First-principles data

MnRh5Ag2 [I4/mmm] by HSE06 (remark: not the ground state; doubtful: it includes the strain energy of another functional's geometry) => E_form 0.0 eV/atom
Mg2HfBiO6 [R3], -2.4% biaxial strain in the (0001) plane by PET-MAD-S 1.6 (machine-learned potential) => cell volume per atom 12 Å³ per atom
Au9AgIn2 [I4/mmm], ordered, space group I4/mmm, 56% unlike pairs by SevenNet-0 (machine-learned potential) => cell volume per atom 19 Å³ per atom
Cr5Mo4Fe [P4/mmm] by MS-PBEl => magnetization M 0.2 μB per atom
CoAl2 [Fm-3m] by RPA@r²SCAN (remark: doubtful: it includes the strain energy of another functional's geometry) => E_form -0.2 eV/atom
GaAl6P7 [R3m] by r2SCAN => mass density 2.601 g/cm³, mean distance to the closest neighbouring atom 2.367 Å, a 3.868 Å, c lattice constant 66.31 Å, average of the 4 shortest interatomic distances from the Ga site 2.368 Å
Hf2PdSi2 [C2/m] by PBEsol => E_form -0.9 eV/atom
Ta5Mn4Ni [P4/mmm], pressurized to 16 GPa by r2SCAN => a 2.996 Å, c lattice constant 14.92 Å, mass density 14.67 g/cm³, mean distance to the closest neighbouring atom 2.586 Å